Calculated properties

With rev-vdW-DF2, we obtain for CH₂CO(a) → CHCO(a) + H(a) on the Ru(10-11) facet (remark: this method missed its lab check) an activation energy (Ea) relative to the adsorbed reactant state of 0.52 eV and a transition-state energy referenced to the vapour-phase reactant of -2.06 eV.

With r2SCAN+rVV10//rev-vdW-DF2, we obtain for the decomposition of surface-bound MoOF to surface-bound MoF and O on Mo(110) already carrying 6.2 O adatoms per nm² (1.12 nm² cell) (remark: the same calculation in rev-vdW-DF2 missed its lab check on clean surfaces' barriers; the layer rearranges into a higher form than its reference, and a lower one may exist) an activation energy (Ea) relative to the adsorbed reactant state of 0.67 eV and a transition-state energy relative to that on the clean surface, both referenced to the gas phase of 0.86 eV.